r2SCAN meta-GGA run on tetragonal BaMg2MnS4 (I-42m) finished: density = 3.20 g/cm³, energy above competing phases = 140 meV/atom, cohesive energy = 4.17 eV/atom